Simulation summary

At the DFT (PBEsol) level, the (010) surface of Li4Cl3Br in C2/m (5.5 Å film) shows an E_surf of 0.39 J/m^2.
According to DFT-LDA, a (001) slab of ruthenium aluminide in P213, No. 198 (9.5 Å thick) has an E_surf of 2.51 J/m^2.